First-principles data

When an isolated system of one neutral phosphorus atom and one neutral technetium atom (lowest electronic state found, head-on collision, by centre-of-mass energy) is calculated with scalar-relativistic PBE0 (remark: not checked against measurements), the distance of closest approach at 1000 eV is 0.531 angstrom and the distance of closest approach at 3000 eV is 0.3611 angstrom.

When gaseous RuMe (name: methylruthenium) is calculated with B2GP-PLYP-D3(BJ)//ωB97X-D3(BJ) (remark: not checked against measurements; a ground state's spin is unsure), the adiabatic ionization energy is 7.44 eV.

We ran r2SCAN+rVV10 on SiH(NMe2)3 adsorbed on Si0.5Ge0.5(100)-(2×1), with one H on each dimer atom (coverage 0.82 per nm², intact) (remark: one random arrangement of the alloy) and found that its Bader charge on the adsorbate (net, positive for electron loss) is -0.02 e and its vacuum energy level shift on adsorption is 0.01 eV.

When the gas-phase dissociation ZnCl2(NCMe) → ZnCl(NCMe) + Cl (NCMe: acetonitrile) is calculated with r2SCAN-D4//ωB97X-D3(BJ) (remark: not checked against measurements), the BDE at 0 K is 4.55 eV.

We ran r2SCAN+rVV10 on initially clean bixbyite In2O3(111) after adsorption of 10.1 HF/nm² (1.78 nm² cell) (remark: a rebuilt layer, which a real surface needn't reach) and found that its ⟨q_Bader⟩ before modification, surface In sites taking up 2 added F is 1.91 e, its average Bader charge on surface In atoms with 2 added F, after surface modification is 2.05 e, its ⟨d(In–O)⟩ of the intact back bonds before modification for surface In bonded to 2 of the added F atoms is 2.178 angstrom and its average backbond length to O after the modification for surface In bound to 2 of the added F (intact backbonds only) is 2.208 angstrom.

When CH2C(C)C(C)CH2 on O-precovered Ru(0001) (3.9 O/nm²) (1.02 nm² cell) is calculated with rev-vdW-DF2 (remark: the layer rearranges into a higher form than its reference, and a lower one may exist), the shortest adsorbate-to-substrate C–Ru bond distance is 1.96 angstrom and the longest intra-adsorbate C-C bond length is 1.49 angstrom.

When Fe/1H-MoS2 monolayer with one upper-face S monovacancy (one Fe atom, no substrate) (where it lands from above, in a periodic sheet of 80 atoms) is calculated with r2SCAN+rVV10, the top filled electronic level, measured from the vacuum level on the side where the atom sits is -5.03 eV and the lowest unoccupied level relative to vacuum on the atom side is -4.64 eV.

We ran optB88-vdW//rev-vdW-DF2 on C2H4 on Si-terminated C54-TiSi2(111) (remark: the same calculation in rev-vdW-DF2 missed its lab check) and found that its ΔE_ads (negative for stable adsorption) is -0.77 eV and its formation energy ΔEf with respect to gaseous CH4 and H2 is 1.54 eV.

When indium (In) (space group I4/mmm) is calculated with TASK (remark: not checked against measurements), the Fermi surface area (both spin channels included) is 41.2 Å⁻², the vF (Fermi-surface average) is 18.4 ×10⁵ m/s and the electronic density of states at the Fermi energy, N(EF) is 0.373 states/(eV atom).

We ran RPBE//r2SCAN+rVV10 on the removal of one surface atom as H2O(g) on initially bare bixbyite Y2O3(111), after adsorbing 1.5 HF per nm² (1.94 nm² cell) (remark: not checked against measurements; an upper bound) and found that its removal energy at the easiest site found, with any ligands taken from the surface is 2.62 eV.

We ran transition-state theory on HSE06-D3(BJ)//r2SCAN+rVV10 on the reaction O-H* + MoOF4 → O-MoOF3* + HF on hydroxylated monoclinic ZrO2 (-111) surface with a bridging OH density of 4.5 nm⁻² (1.33 nm² cell, gas at 10 Pa) (remark: r2SCAN+rVV10 missed its lab check on sticking probabilities; a lower path may exist; includes a rearrangement of the surface) and found that its Arrhenius activation energy Ea with the adsorbed state as initial state, T = 250 °C is 0.74 eV and its log k (base 10, k in s⁻¹) for the surface reaction from the adsorbed state at 250 °C is 5.8.

We ran HSE06 on r2SCAN geometries on a Ga atom (bonded to 4 O at 1.85 to 1.90 Å) in a-InGaZnO (In:Ga:Zn = 2:2:1) (defect-free, quenched sample 3) (remark: such values missed their lab check; a learned potential made the glass; the sign means little, as η is near 1) and found that its ⁷¹Ga C_Q is 14.3 MHz.

When the reaction [C5H13O2Si]* + Ru(chd)(CO)3 → [C5H13O2Si]Ru(chd)(CO)2* + CO (Ru(chd)(CO)3 = tricarbonyl(1,3-cyclohexadiene)ruthenium) at a full inhibitor layer of trimethoxy(propyl)silane (bound by Si(nPr)(OMe)3 + H* → SiC5H13O2* + CH4O; 2.8 per nm²) on non-crystalline SiO2 with 4.1 surface OH groups per square nanometer (1.45 nm² cell, gas at 10 Pa) is calculated with transition-state theory on ωB97M-V//r2SCAN+rVV10 (remark: not checked against measurements; an unconfirmed saddle; one patch of a glass that a learned potential made; the slab has a lower form; with estimated vibrations), the Arrhenius activation energy Ea with the adsorbed state as initial state, T = 250 °C is 1.78 eV, the log k (base 10, k in s⁻¹) for the surface reaction from the adsorbed state at 250 °C is -3.2, the log10(k_rev/s⁻¹) at 250 °C is 7.3 and the log10 of the reaction probability per surface collision at 250 °C is -16.0.

When a Ru-for-B substitution in zinc-blende boron phosphide (charge +1) is calculated with HSE (remark: from a small supercell, whose images affect the defect strongly), the diagonal element of the isotropic on-site force-constant matrix of Ru is 27.0 eV/Å².

We ran r²SCAN on the O atom (of those within 4 Å) whose 1s level changes most at an O vacancy (charge 0) in a-InZnO (In:Zn = 1:2) (remark: such values missed their lab check; a learned potential made the glass; some sites may ionize in a larger cell; some sites aren't minima in HSE06; some sites include a lasting rearrangement of the glass) and found that its ¹⁷O C_Q magnitude (mean of 8 sites) is 3.71 MHz, its unsigned ¹⁷O QCC (C_Q), min. over 8 sites is 1.62 MHz, its unsigned ¹⁷O QCC (C_Q), max. over 8 sites is 5.66 MHz and its site-to-site variation in the absolute ¹⁷O quadrupole coupling constant C_Q (1σ, 8 sites) is 1.57 MHz.

When CH3CHCH* → CH2CHCH* + H* on the Si-terminated TaSi2(10-12) surface is calculated with RPBE//rev-vdW-DF2 (remark: not checked against measurements), the reaction energy for separately adsorbed reactants and products is 0.23 eV.